Calculated properties

r²SCAN+rVV10 run on model SiOCH: methylated a-SiO2, 2.8 Si-CH3 nm⁻², 1.4 OH nm⁻², reaction O-H* + Ru(tmm)(CO)3 → O-Ru(CO)3(tmm·H)* (Ru(tmm)(CO)3 = tricarbonyl(trimethylenemethane)ruthenium) at a full inhibitor layer of HCOOH (bound by HCOOH + OH* → CHO2* + H2O; 1.4 per nm²), less one molecule per cell,, 1.45 nm² surface unit cell (remark: one patch of a glass that a learned potential made; the slab may have a lower form) finished: r‡(H–C) for the reacting atoms = 1.54 Å, r‡(Ru–O) for the reacting atoms = 2.38 Å, r‡(O–H) for the reacting atoms = 1.14 Å, r‡(Ru–C) for the reacting atoms = 3.25 Å